Calculated properties

PET-MAD-S 1.6 (machine-learned potential) predicts that wurtzite ZnS [P6₃mc] (from an initial WZ structure) has a ΔE relative to the ZB phase of 3.08 meV per atom.

TPSS predicts that BP [P6₃/mmc] (remark: doubtful: it includes the strain energy of another functional's geometry) has a ΔE relative to the ZB phase of 1225 meV per atom.

LDA predicts that BN [P6̄m2] (remark: doubtful: it includes the strain energy of another functional's geometry) has a ΔE relative to the ZB phase of 63.90 meV per atom.

r²SCAN predicts that 15R-SiC has a ΔE relative to the ZB phase of -0.03 meV per atom.